Within PBEsol, Co2Ni4Pt3 (space group C2/m) is found to have a density of states within about 0.4 eV of the Fermi level of 1.199 states/eV per atom, a spin polarisation near the Fermi level of -63.54 %, a shear modulus (Hill average) of 118.1 GPa, a Young's modulus (Hill average) of 305.4 GPa, a highest zone-centre vibration of the computed cell of 285.8 cm⁻¹ and a largest spin moment on one atom of 1.932 μB.